Calculated properties

formula & space group & system & method & remark & result \\
\hline
Zr$_{6}$PtSb$_{2}$ & P$\bar{6}$2m & r2SCAN-relaxed structure & DFT-r2SCAN & - & Fermi velocity averaged over the Fermi surface 3.81 ×10⁵ m/s \\
asymmetric 43.1° grain boundary (3 -15 5)/(13 -9 3) (Σ37) in fcc Ir & - & - & DFT-PBEsol & not checked against measurements & grain-boundary energy γ$_{GB}$ 2.06 J m⁻² \\
third intermediate in the aqueous cleavage of the Sb-O bond of Sb(OH)2-OSb(OH)2 (a cluster model of the native oxide of a III-V compound of Sb) by water & - & 3 further explicit waters, in pure water, associative path; at this point: adduct & ωB97M-V/SMD//B3LYP-D4 & - & Sb-O Wiberg bond order (bond to the leaving group) 0.16; IAO-derived charge of the antimony center 1.59 e; IAO atomic charge on the departing O atom -0.88 e \\
slab model of the tetragonal ZrO$_{2}$ (001) surface (P42/nmc, free-standing, 7 cation layers) & - & 3.6 x 3.6 x 5.2 Å reference cell for hkl, uncovered surfaces & r2SCAN+rVV10 & not checked against measurements & interlayer spacing between cation layers 1 and 2 (numbered from the surface, averaged over both faces) 2.646 Å; interlayer spacing between cation layers 2 and 3 (numbered from the surface, averaged over both faces) 2.622 Å; interlayer spacing between cation layers 3 and 4 (numbered from the surface, averaged over both faces) 2.614 Å \\
bixbyite In$_{2}$O$_{3}$ & - & Al substitutional on In (AlIn), In site with S$_{6}$ symmetry, neutral charge state, defect concentration 1×10²⁰ cm⁻³, T = 300 K, RTA & PBEsol (partly with r2SCAN force constants) + T-matrix and Boltzmann transport & the same calculation in r2SCAN missed its lab check & upper cutoff frequency for 50% of the cumulative phonon thermal conductivity 1.5 THz; phonon mean free path (MFP) at which cumulative κ reaches 50% of the total 120 nm \\
cubic BAs & F-43m & Mo on B's site, charge +1, 2 unpaired electrons, no free-carrier scattering & PBEsol (partly with r2SCAN force constants) + T-matrix and Boltzmann transport & the same calculation in r2SCAN missed its lab check on dopants that give free carriers; leaves out scattering by the defect's spin or reorientation; from a small supercell, whose images affect the defect strongly & lattice heat conductivity for 1 × 10¹⁷ defects per cubic centimetre at 300 K 1230 W/m-K; lattice thermal conductivity κ$_{L}$ (300 K, 1e18 defects/cm³) 1020 W/m-K; 300 K lattice thermal conductivity at a defect density of 1E19 cm-3 441 W/m-K; κ$_{L}$ at 300 K with 1 × 10²⁰ defects/cm³ 112 W/m-K \\
reaction Co(Cp)* → Co(cyclo[CCHCHCHCH])* + H* on Co/Si-terminated CoSi(100) precovered with 13.7 Si per nm² & - & slab cell with a surface area of 1.17 nm² & rev-vdW-DF2 & this method missed its lab check on clean surfaces' barriers; the surface itself rearranges & E$_{a}$ of the reverse step, with the products adsorbed apart as the reference 2.04 eV; ΔE$_{TS}$ relative to the clean surface (gas-phase reference for both) 1.06 eV \\
a parallel bilayer of BN sliding from Ab Bc to Ab Ca stacking & - & at -2% biaxial strain, sites lettered from the bottom, anions in capitals & r2SCAN+rVV10 & this method missed its lab check & domain wall (DW) width (shear type, Frenkel-Kontorova estimate) 7.03 nm \\
Sn on Ga's site near the interface of amorphous HfO2 on amorphous InGa3Zn2O8 & - & 1.4 Å into the amorphous InGa3Zn2O8 from interface 1 & TASK & one site in one model; shallow levels aren't counted; includes a wider rearrangement of the stack & q for E$_{VBM}$ ≤ E$_{F}$ ≤ E$_{CBM}$ in a-InGa$_{3}$Zn$_{2}$O$_{8}$ 1 e \\
non-crystalline In–Ga–Zn oxide with [In]:[Ga]:[Zn] = 1:2:1 & - & Ga atom (neighbours O at 1.82, 1.87, 1.89 and 1.89 Å; nearest metal Zn at 2.79 Å; 3.69 Å from the defect) at interstitial H (charge 0; as H on metal; nearest metals Zn at 1.6 Å, Ga at 2.6 Å, Zn at 3.2 Å, Ga at 3.4 Å and In at 3.4 Å) & DFT-r2SCAN & a learned potential made the glass; the structure isn't a minimum in HSE06; this form is never the stable one in HSE06 & s contribution to the local spin moment in the PAW sphere -0.002 electrons; p-projected spin density integrated over the atomic PAW sphere -0.001 electrons; n$_{d}$↑ − n$_{d}$↓ in the atom's PAW sphere 0.002 electrons \\
the reaction CHCCH* → CHCC* + H* on Mo(111) & - & - & harmonic transition-state theory on optB88-vdW//rev-vdW-DF2 & the same calculation in rev-vdW-DF2 missed its lab check on barriers & log10 of the forward rate coefficient in s⁻¹ at 200 °C 7.1; log10 of the forward rate coefficient in s⁻¹ at 300 °C 8.2; log10 of the forward rate coefficient in s⁻¹ at 400 °C 9.0; log10 k$_{b}$ (s⁻¹ per site, unit coverages) at 300 °C 4.6 \\
ferroelectric orthorhombic HfO$_{2}$ & - & C substitutional on O (CO), charge -1, spin 1/2, on the O site with 4 Hf at a mean 2.18 Å, about C1 symmetry, nucleus: O with 3 Hf at 2.02 to 2.16 Å, 2.84 Å from the atom with the most spin & DFT-HSE06 & the electron may be partly the host's own & p-projected spin magnetization within the atom's PAW sphere 0.011 electrons \\